Computed values

Task: estimate the r2SCAN+rVV10 result for an inhibitor layer of 1-octanethiol (bound by OctSH → C8H17S* + ½ H2) on bare Cu(111) (1.48 nm² cell) (remark: this method missed its lab check on layers' densities and losses).
Answer: reaction energy per additional molecule on increasing the coverage from 4 to 4.7 nm⁻² -1.42 eV, reaction energy per additional molecule on increasing the coverage from 4.7 to 5.4 nm⁻² -1.61 eV, reaction energy per additional molecule on increasing the coverage from 5.4 to 6.1 nm⁻² -2.42 eV and reaction energy per additional molecule on increasing the coverage from 6.1 to 6.7 nm⁻² 2.52 eV

Task: estimate the DFT (r2SCAN) result for an extra Y atom in organosilicate glass (SiCOH) with two methyl groups to three Si (charge +2, Fermi level at mid-gap, mean over cells' lowest sites) (remark: not checked against measurements; the glass is a bond-switching model).
Answer: dissolution energy relative to bulk Y 0.87 eV and E_sol (ref. free Y atom) -3.24 eV

Task: estimate the transition-state theory on optB88-vdW//r2SCAN+rVV10 (no better than guessing on published processes) result for the initial uptake of bis(ethylcyclopentadienyl)ruthenium after the inhibitor (dimethylamino)trimethylsilane (100 Pa; a layer with a one-molecule gap in each cell wherever it stays) on bare Ru(0001) versus α-cristobalite SiO2(101) with 4.9 single silanols per nm² (precursor at 10 Pa) (remark: r2SCAN+rVV10 missed its lab check on sticking probabilities; first steps on ideal surfaces, not a film's selectivity; this approach missed its lab check on selectivity; uptake on Ru(0001) may be too high; uptake on hydroxylated cristobalite is rough).
Answer: log10 of the uptake rate on Ru(0001) over that on hydroxylated cristobalite (150 °C) 22.8, log10 of the uptake rate on Ru(0001) over that on hydroxylated cristobalite (250 °C) 19.7 and log10 of the uptake rate on Ru(0001) over that on hydroxylated cristobalite (350 °C) 17.7

Q: What does CCSD(T)//ωB97X-D3(BJ) give for the gas-phase ion-pair formation e⁻ + ScH(OMe)2 → Sc(OMe)2⁺ + H⁻ + e⁻ (remark: not checked against measurements)?
A: The thermodynamic threshold (T = 0 K) is 8.13 eV.

Q: What does ωB97M-V//ωB97X-D3(BJ) give for gaseous TaHF (name: fluorohydridotantalum) (remark: a ground state's spin is unsure)?
A: The multiplicity of the electronic ground state is 4.

Q: What does RPBE//rev-vdW-DF2 give for the reaction Al(C2H5)2F* → Al(C2H5)2* + F* on Al/Co-terminated CoAl(110) (remark: further bonds break past the saddle)?
A: The barrier height from the adsorbed reactant to the transition state is 0.66 eV and the transition-state energy relative to the gas-phase reactant is 0.12 eV.

Q: What does r2SCAN-D4//ωB97X-D3(BJ) give for gaseous WH4 (name: tungsten tetrahydride) (remark: the singlet is spin-contaminated, so the true gap is probably about twice this)?
A: The electronic energy difference (singlet minus triplet) is 0.49 eV.

Q: What does r2SCAN+rVV10 give for a single Ni atom adsorbed on monolayer 1T-SnS2 (including any reaction with the surface) (remark: this method missed its lab check; it reacts with the surface, and a lower structure may well be missing)?
A: The binding energy relative to the free atom (positive = bound) is 4.37 eV.